Computed values

TiF3 (space group Pm-3m) was studied in PBEsol, where its ΘD (elastic) equals 544.0 K.